## orthorhombic S2SeZn3 (Imm2, no. 44)
HSE06 hybrid DFT results
computed Eg: 2.92 eV

## orthorhombic RhSiTe (Pbca, no. 61)
r2SCAN meta-GGA results
bulk modulus K: 127 GPa

## (100) monoclinic HgO4Y2 surface (C2/m, no. 12)
r2SCAN meta-GGA results
surface formation energy: 0.64 J m⁻²

## tetragonal LaMgPdSi2 (I-4m2, no. 119)
r2SCAN+rVV10 results
enthalpy of formation: -0.80 eV atom⁻¹

## orthorhombic Ba2Nb2O7 (Cmcm, no. 63)
HSE06 hybrid DFT results
computed minimum direct energy gap: 3.94 eV
computed E_gap with SO coupling: 3.93 eV
ρ: 5.89 g/cm3
formation energy with respect to competing phases: 7 meV per atom

## In2SbAs (P-4m2), interstitial Fe
the study of a defect (r2SCAN+rVV10, against HSE06's band edges) results
formation energy of the defect with the Fermi level at mid-gap, under growth conditions that favour it: 1.68 eV
ΔEf of the interstitial (EF at mid-gap, μ of the pure element): 1.68 eV

## Ge7Si (P-43m)
r2SCAN meta-GGA results
bulk modulus K: 75 GPa

## (102) orthorhombic AlGaO3 surface (Pna21, no. 33)
r2SCAN meta-GGA results
surface formation energy: 1.59 J m⁻²

## cubic Ag32PdSc31 (Im-3m, no. 229)
DFT (PBEsol) results
bulk modulus K: 93 GPa

## (102) tetragonal Be2CuGaSe4 surface (I-42m, no. 121)
r2SCAN+rVV10 results
ionization energy: 5.25 eV

## InSbTe3 (P21/m)
r2SCAN+rVV10 results
shear modulus: 9 GPa
Young's modulus (Y): 23 GPa

## Ba3Pd6In5 (Pmmn)
r2SCAN meta-GGA results
enthalpy of formation: -0.61 eV atom⁻¹

## (110) C15 Cu2Mg surface
r2SCAN meta-GGA results
surface formation energy: 1.43 J m⁻²

## (0001) hafnium indium carbide MAX phase surface
RPBE results
ΔE_ads of undissociated N2 at the RPBE level: -2.03 eV

## (21-30) hexagonal IrLa surface (P63/mmc, no. 194)
r2SCAN meta-GGA results
surface formation energy: 1.15 J m⁻²

## tetragonal Cu2NbNi5 (I4/mmm, no. 139), N interstitial
r2SCAN meta-GGA results
binding energy of a single interstitial N atom: -0.14 eV
relaxation volume Ω_rel of an interstitial nitrogen atom: 8.8 Å³
change in total cell magnetisation on addition of one nitrogen atom: 0.00 μB